r2SCAN meta-GGA gives scheelite-type sodium rhenate(VII) a rms displacement along one axis at 298 K (Na) of 0.150 Å, a rms displacement along one axis at 298 K (Re) of 0.107 Å and a rms displacement along one axis at 298 K (O) of 0.132 Å.